crystal; case; method; remark; result
the gas-phase oxidative addition PtCl2(CO) + HBr → PtHBrCl2(CO); -; transition-state theory with Eckart tunneling on r²SCAN-D4//ωB97X-D3(BJ); "the same calculation in ωB97M-V missed its lab check on rates; overstated, as the saddle lies below the reactants; may be far slower at low pressure"; "log10 k_HPL at 100 °C (k in cm³/molecule/s) -10.8; log10 k_HPL at 200 °C (k in cm³/molecule/s) -11.3; log10 k_HPL at 300 °C (k in cm³/molecule/s) -11.6; log10 k_HPL at 400 °C (k in cm³/molecule/s) -11.7"
gas-phase ligand exchange PtH(MeCp)(CH3)2 + AlH3 → PtH2(MeCp)(CH3) + AlH2(CH3); -; transition-state theory with Eckart tunneling on PW6B95-D3(BJ)//ωB97X-D3(BJ); not checked against measurements; "log10 k_HPL at 100 °C (k in cm³/molecule/s) -17.3; log10 k_HPL at 200 °C (k in cm³/molecule/s) -16.6; log10 k_HPL at 300 °C (k in cm³/molecule/s) -16.1; log10 k_HPL at 400 °C (k in cm³/molecule/s) -15.8"
gas-phase abstraction Al(CH3CH(CH3)O)(CH3)2 + H → Al(CH3CH(CH3)O)(CH2)(CH3) + H2; -; transition-state theory with Eckart tunneling on PBE0-D3(BJ)//ωB97X-D3(BJ); -; "log10 k_HPL at 100 °C (k in cm³/molecule/s) -13.6; log10 k_HPL at 200 °C (k in cm³/molecule/s) -13.1; log10 k_HPL at 300 °C (k in cm³/molecule/s) -12.7; log10 k_HPL at 400 °C (k in cm³/molecule/s) -12.4"
vapor-phase abstraction reaction of SiCl(CH3)3 with oxygen atoms producing SiCl(CH2)(CH3)2 and OH; -; transition-state theory with Eckart tunneling on PW6B95-D3(BJ)//ωB97X-D3(BJ); -; "log10 k_HPL at 100 °C (k in cm³/molecule/s) -13.1; log10 k_HPL at 200 °C (k in cm³/molecule/s) -12.9; log10 k_HPL at 300 °C (k in cm³/molecule/s) -12.7; log10 k_HPL at 400 °C (k in cm³/molecule/s) -12.5"
protonolysis reaction RhF6 + CH3CH(CH3)OH → Rh(CH3CH(CH3)O)F5 + HF in the gas phase; -; transition-state theory with Eckart tunneling on r²SCAN-D4//ωB97X-D3(BJ); "the same calculation in ωB97M-V missed its lab check on rates; in ωB97M-V at 300 °C it's limited by collisions, so only an upper bound; needs a change of spin, so may be far slower; overstated, as the saddle lies below the reactants"; "log10 of the high-pressure-limit rate constant (cm³ molecule⁻¹ s⁻¹) at 100 °C on the quartet surface -15.8; log10 of the high-pressure-limit rate constant (cm³ molecule⁻¹ s⁻¹) at 200 °C on the quartet surface -15.3; log10 of the high-pressure-limit rate constant (cm³ molecule⁻¹ s⁻¹) at 300 °C on the quartet surface -14.9; log10 of the high-pressure-limit rate constant (cm³ molecule⁻¹ s⁻¹) at 400 °C on the quartet surface -14.6"
ligand-exchange pathway from YCl3 + SiH2I2 to YCl2I + SiH2ClI in the gas phase; -; transition-state theory with Eckart tunneling on CCSD(T)//ωB97X-D3(BJ); "not checked against measurements; its basis overbinds saddles with such heavy atoms, so the barrier is probably too low"; "log10 k_HPL at 100 °C (k in cm³/molecule/s) -16.5; log10 k_HPL at 200 °C (k in cm³/molecule/s) -16.2; log10 k_HPL at 300 °C (k in cm³/molecule/s) -16.0; log10 k_HPL at 400 °C (k in cm³/molecule/s) -15.8"
the gas-phase oxidative addition Cu(hfac) + CH3CH2I → Cu(C2H5)(hfac)I; hfac: hexafluoroacetylacetonate; transition-state theory with Eckart tunneling on ωB97M-V//ωB97X-D3(BJ); "this method missed its lab check on rates; overstated, as the saddle lies below the reactants; may be far slower at low pressure; backside and radical paths weren't searched"; "log10 k_HPL at 100 °C (k in cm³/molecule/s) -11.4; log10 k_HPL at 200 °C (k in cm³/molecule/s) -12.2; log10 k_HPL at 300 °C (k in cm³/molecule/s) -12.7; log10 k_HPL at 400 °C (k in cm³/molecule/s) -13.1"
silyl-transfer reaction GaF3 + SiHCl3 → Ga(SiCl3)F2 + HF in the gas phase; -; transition-state theory with Eckart tunneling on ωB97M-V//ωB97X-D3(BJ); not checked against measurements; "log10 k_HPL at 100 °C (k in cm³/molecule/s) -32.4; log10 k_HPL at 200 °C (k in cm³/molecule/s) -28.6; log10 k_HPL at 300 °C (k in cm³/molecule/s) -26.1; log10 k_HPL at 400 °C (k in cm³/molecule/s) -24.3"